Simulation summary

[transition-state theory on HSE06-D3(BJ)//r2SCAN+rVV10 with a ωB97M-V cluster correction] hydrogen-covered (111) surface of silicon, reaction SiCl4(g) + H* → SiCl3* + HCl(g) (exchange with a surface group; the two bonds swap partners) at a surface Si atom, computational cell spanning 1.15 nm^2 (remark: not checked against measurements): log10 of the rate of crossing the barrier in s⁻¹ (from the gas at 1 Torr, per free site, 400 °C) = -16.8, log10 of the rate of crossing the barrier in s⁻¹ (from the gas at 1 Torr, per free site, 600 °C) = -12.3, log10 of the rate of crossing the barrier in s⁻¹ (from the gas at 1 Torr, per free site, 800 °C) = -9.4, log10 of the rate of crossing the barrier in s⁻¹ (from the gas at 1 Torr, per free site, 1000 °C) = -7.4, log10 of the rate constant of crossing the barrier in s⁻¹ (from the adsorbed state, 400 °C) = -8.6, log10 of the rate constant of crossing the barrier in s⁻¹ (from the adsorbed state, 600 °C) = -3.7
[transition-state theory on r2SCAN+rVV10] (101) surface of α-cristobalite SiO₂ with 4.9 F/nm², ligand transfer F* + Ga(CH3)3 → CH3* + GaF(CH3)2, which hands CH3 to a top Si atom (originally bonded to 3 O and 1 F), in-plane supercell area: 1.63 nm2 (remark: this method missed its lab check on barriers): log10 of the rate of crossing the barrier in s⁻¹ (from the gas at 1 Torr, per free site, 150 °C) = -8.5, log10 of the rate of crossing the barrier in s⁻¹ (from the gas at 1 Torr, per free site, 250 °C) = -7.0, log10 of the rate of crossing the barrier in s⁻¹ (from the gas at 1 Torr, per free site, 350 °C) = -5.9, log10 of the rate constant of crossing the barrier in s⁻¹ (from the adsorbed state, 150 °C) = -1.0, log10 of the rate constant of crossing the barrier in s⁻¹ (from the adsorbed state, 250 °C) = 1.3, log10 of the rate constant of crossing the barrier in s⁻¹ (from the adsorbed state, 350 °C) = 2.9